* hexagonal Y10RhAl3 (P63/mmc): DFT-r2SCAN density 4.61 g/cm³, energy above competing phases 2 meV/atom, cohesive energy 4.48 eV/atom, states at Fermi level 0.88 per eV per atom
* monoclinic Y2Bi2O7(101) (P21): DFT-r2SCAN ionization potential 5.69 eV
* monoclinic SrSc4Si5O17 (P21/m): r2SCAN+rVV10 bulk modulus 140 GPa
* Sr2Pd3As3 (Immm): DFT-r2SCAN formation energy -0.95 eV/atom
* triclinic Ba2GaHP4O14 (P-1): DFT-r2SCAN electronic permittivity by r2SCAN 2.82
* Ag2InGaTe2Se2 (C2): DFT-HSE06 calculated band gap 1.14 eV
* Sr2PdO3 (Immm), neutral O vacancy: DFT-r2SCAN change of the net moment by a vacancy 0.00 μB
* trigonal HfSeS(0001) (P3m1): r2SCAN+D4 surface energy 0.11 J/m2
* DyBiTe (P4/nmm): r2SCAN+rVV10 volume 29.2 Å³/atom
* orthorhombic Zr2CdN (Cmcm): DFT-r2SCAN bulk modulus 133 GPa
* orthorhombic InAsSe (Pnma), scheme: MBD-FI, parts: layers: HSE06+TS exfoliation energy in HSE06+TS 22.1 meV/Å²
* orthorhombic ZrTaN3 (Pnma): DFT-r2SCAN bulk modulus 284 GPa